Computed values

Within HSE06 hybrid DFT, neutral Pt_Al in RuPtAl₂ (P4/mmm, no. 123) (relative to the pure elements, supercell of 32 atoms) (remark: doubtful: it includes the strain energy of another functional's geometry) is found to have a formation energy of 2.78 eV.
Within r2SCAN meta-GGA, neutral V_S (site 2 of 5) in W₂Sn₂S₇Se (Cm, no. 8) (simulation box of 36 atoms) is found to have a density of states within about 0.4 eV of the Fermi level of 0.278 states/eV per atom.
Within r2SCAN meta-GGA, ZrWTa₂C₄ (P1̄, no. 2) is found to have a density of 12.57 g/cm³, a mean distance to the nearest neighbour of 2.209 Å and a mean distance from W to its 6 nearest neighbours of 2.234 Å.
Within HSE06 hybrid DFT, KLiTe (P4/nmm, no. 129) is found to have a bulk modulus of 21 GPa.
The (11-20) surface of Ti3AgTe6 (R-3) (6.6 Å film) was studied in HSE06 hybrid DFT, where its work function equals 4.71 eV.
CaVB₄ (P6/mmm, no. 191) was studied in r2SCAN meta-GGA, where its lattice constant a equals 3.042 Å, its lattice constant c equals 7.240 Å, its density equals 3.842 g/cm³, its mean distance to the nearest neighbour equals 2.014 Å and its shortest distance between two atoms equals 1.756 Å.
Within HSEsol, Bi_Ti in TiRh₃ (Pm3̄m, no. 221) (1 out of 8) is found to have a density of states within about 0.4 eV of the Fermi level of 0.540 states/eV per atom.
Within rSCAN, Be₂SiGePSbAs₂ (P1, no. 1) (remark: doubtful: it includes the strain energy of another functional's geometry) is found to have an energy of mixing from Be2Ge2PSbAs2 and Be2Si2PSbAs2 in the P1 structure of -1.754 meV/atom.
Within DFT (PBEsol), Hf_Ti in Ti₂Cr₂AlC₃ (P6₃/mmc, no. 194) (dopant: Hf, 25%) is found to have a lattice constant a of 2.976 Å, a lattice constant c of 22.65 Å, a mean distance from the doped site to its 6 nearest neighbours of 2.242 Å and a change in volume per atom of 3.520 %.
Within r2SCAN meta-GGA, PdW31 (Fm-3m) is found to have a density of states within about 0.4 eV of the Fermi level of 0.478 states/eV per atom.
HfTi₇C₄N₄ (R3m, no. 160) was studied in PET-OMat-S (machine-learned potential), where its bulk modulus equals 252 GPa.
The (100) surface of GaAl4P2As3 (I-4m2) (5.9 Å film) was studied in HISS, where its ionization potential equals 6.13 eV.
Within SevenNet-l3i5 (machine-learned potential), Rb_Ba (10-fold site) in Ba₃AlO₅ (I4/mcm, no. 140) (1 out of 24) is found to have a substitution energy of 3.92 eV.
Within HSE06 hybrid DFT, In₂AsBi (I4̄2d, no. 122) is found to have a computed band gap of 0.00 eV.
A neutral Rb interstitial in Rb2PtBr2I4 (I4/mmm) (36-atom cell, from the pure elements) was studied in PET-OMat-S (machine-learned potential), where its formation energy equals -0.90 eV.
Within r2SCAN meta-GGA, the Rb₂CoO₃ (001) surface (Cmce, no. 64) (13.0 Å thick) (remark: not the ground state) is found to have a largest spin moment on one atom of 2.895 μB.